Simulation summary

alpha-GeTe in R3m, point defect Sr_Ge; DFT-HSE06 (remark: this method missed its lab check); single stable charge state of the dopant 0.00 e
diamond cubic Si, point defect Pdᵢ; r2SCAN with HSE06 band edges (remark: a lower state may be missing; a further charge may be stable); single stable charge state of the dopant 0.00 e
CuAu-ordered Ga₀.₅Al₀.₅As, point defect Gd_Al, chemically ordered alloy; DFT-HSE06; single stable charge state of the dopant 0.00 e
zinc-blende GaSb in F-43m, Ta on Ga's site; DFT-HSE06; single stable charge state of the dopant 0.00 e
rhombohedral Sb₂Te₃ in R3̄m, point defect S_Te, 6c site, 3-fold coordinated by antimony, average site–Sb distance 3.00 Å; r2SCAN+rVV10 with HSE06 band edges (remark: this method missed its lab check); single stable charge state of the dopant 0.00 e
zincblende GaAs, point defect Pdᵢ; DFT-HSE06 (remark: a lower state may be missing; a further charge may be stable; this method missed its lab check); single stable charge state of the dopant 0.00 e
ZnInGaO₄ in R3m, point defect Sc_In; r2SCAN with HSE06 band edges (remark: a further charge may be stable); single stable charge state of the dopant 0.00 e
cuprite Cu₂O, point defect Arᵢ; DFT-HSE06 (remark: a lower state may be missing; a further charge may be stable; this method missed its lab check); single stable charge state of the dopant 0.00 e
cubic AlSb, point defect B_Al; DD-RSH-CAM; single stable charge state of the dopant 0.00 e
ceria (CeO₂) in Fm3̄m, point defect Liᵢ; r2SCAN with HSE06 band edges (remark: a lower state may be missing; a further charge may be stable); single stable charge state of the dopant 1 e
wurtzite GaN in P63mc, Sc on Ga's site; r2SCAN with HSE06 band edges; single stable charge state of the dopant 0.00 e
zincblende CdS in F4̄3m, point defect Zn_Cd; DFT-HSE06; single stable charge state of the dopant 0.00 e
C in Fd3̄m, point defect Si_C; r2SCAN with HSE06 band edges; single stable charge state of the dopant 0.00 e
ordered Ge₀.₂₅Si₀.₇₅ in P4̄m2, point defect Mo_Ge, chemically ordered alloy; DD-RSH-CAM (remark: this method missed its lab check); single stable charge state of the dopant 0.00 e
2H-WSe₂ in P6₃/mmc, point defect Ptᵢ; DD-RSH-CAM (remark: a lower state may be missing; a further charge may be stable; this method missed its lab check); single stable charge state of the dopant 0.00 e
alpha-GeSe in Pnma, point defect Sn_Ge; DD-RSH-CAM; single stable charge state of the dopant 0.00 e
zincblende AlAs, point defect Er_Al; DFT-HSE06; single stable charge state of the dopant 0.00 e
B20 RuSi, point defect O_Si; DFT-HSE06 (remark: a further charge may be stable; this method missed its lab check); single stable charge state of the dopant 0.00 e
sinoite (Si₂ON₂), point defect Naᵢ; DFT-HSE06 (remark: a lower state may be missing; the carriers may be the host's own; a further charge may be stable; this method missed its lab check); single stable charge state of the dopant 1 e
α-SnO, point defect Ptᵢ; DFT-HSE06 (remark: a lower state may be missing; a further charge may be stable; this method missed its lab check); single stable charge state of the dopant 0.00 e
In3AlAs4 in P-43m, P on As's site, an ordered alloy; r2SCAN+rVV10 with HSE06 band edges; single stable charge state of the dopant 0.00 e
cubic BAs in F-43m, P on As's site; DD-RSH-CAM; single stable charge state of the dopant 0.00 e
zincblende Ge₀.₅Si₀.₅, point defect Pb_Ge; DFT-HSE06; single stable charge state of the dopant 0.00 e
ordered Sc₀.₁₂₅Al₀.₈₇₅N in Cm, point defect Ga_Sc, chemically ordered alloy; r2SCAN with HSE06 band edges; single stable charge state of the dopant 0.00 e
BiSbTe3 in P2/m, La on Bi's site, an ordered alloy; DFT-HSE06 (remark: this method missed its lab check); single stable charge state of the dopant 0.00 e
2H-MoTe₂, point defect W_Mo; r2SCAN+rVV10 with HSE06 band edges (remark: a further charge may be stable); single stable charge state of the dopant 0.00 e
zinc-blende AlP in F-43m, B on Al's site; DD-RSH-CAM; single stable charge state of the dopant 0.00 e
2H-WS₂ in P6₃/mmc, point defect Te_S; r2SCAN+rVV10 with HSE06 band edges; single stable charge state of the dopant 0.00 e
As₂Se₃ in C2/m, point defect Cr_As, 4i Wyckoff site, 6 Se neighbours, mean distance 2.68 Å; DFT-HSE06 (remark: this method missed its lab check); single stable charge state of the dopant 0.00 e
corundum-type Ga₂O₃, point defect In_Ga; r2SCAN with HSE06 band edges; single stable charge state of the dopant 0.00 e
2H-MoS₂ in P6₃/mmc, point defect Oᵢ; DD-RSH-CAM (remark: a further charge may be stable; a lower state may be missing; this method missed its lab check); single stable charge state of the dopant 0.00 e
2H-MoSe₂, point defect S_Se; DD-RSH-CAM; single stable charge state of the dopant 0.00 e